Calculated properties

amorphous Si3N4 with 4.3 NH2 and 4.3 NH per nm², etch step (*N)Si(OH)3 + H2O(g) → *NH + Si(OH)4(g) (H2O breaking the last Si-N back bond, with a neighbouring group of the surface as the proton's relay; once the site has reacted with 2 H2O), at the Si that starts bonded to O at 1.63, O at 1.64, O at 1.64 and N at 1.71 Å, whose 1.71 Å bond breaks, 1.16 nm² cell by HSE06-D3(BJ)//r2SCAN+rVV10 (remark: not checked against measurements; a better way to the gas may need less; its edge-sharing tetrahedra may be unusually reactive; one patch of a glass that a learned potential made; one site of one small amorphous model; the surface is metastable, as it has a lower form) => desorption energy of the gaseous product 1.21 eV
α-cristobalite SiO2 cut along the (101) plane and hydroxylated to 4.9 Q³ Si–OH groups per nm², etch step (*NH)Si(CH3)3 + H2O(g) → *NH2 + Si(CH3)3(OH)(g) (H2O breaking the last Si-N back bond), 1.63 nm² cell by r2SCAN+rVV10 (remark: not checked against measurements; a better way to the gas may need less) => desorption energy of the gaseous product 0.67 eV
fluorinated (-111) surface of monoclinic ZrO2 with 18.0 F atoms per nm², ligand transfer F* + BBr3 → Br* + BFBr2, which hands Br to a top Zr atom (originally bonded to 5 F and 3 O), 1.33 nm² cell by HSE06-D3(BJ)//r2SCAN+rVV10 (remark: not checked against measurements; includes a rearrangement after desorption; the starting site has a lower form; the surface is metastable, as it has a lower form) => desorption energy of the gaseous product -0.11 eV
(100) silicon with a 2×1 dimer reconstruction and every dimer atom singly Cl-terminated, etch step (*Si)2(*SiCl)Si• + Cl2(g) → (*Si)2(*SiCl)SiCl + Cl(g) (the dangling bond taking Cl from Cl2), 1.18 nm² cell by HSE06-D3(BJ)//r2SCAN+rVV10 (remark: not checked against measurements; a state is metallic, and so sensitive to the k-mesh; its electronic state is in doubt; the by-product is still bonded) => desorption energy of the gaseous product 0.81 eV
H-terminated Ge(111) with one H per top-layer Ge atom, etch step (*Ge)GeBr3 + Br(g) → *Ge• + GeBr4(g) (Br• breaking the last Ge-Ge back bond; once the site has reacted with 2 HBr), 1.25 nm² cell by rev-vdW-DF2//r2SCAN+rVV10 (remark: not checked against measurements; its electronic state is in doubt) => desorption energy of the gaseous product 0.40 eV